crystal, symmetry, method, energy of mixing from SnO2 and SnS2 in the Pbcn structure [meV/atom]
Sn4S3O5, "P1, triclinic", DFT (PBE), 163.8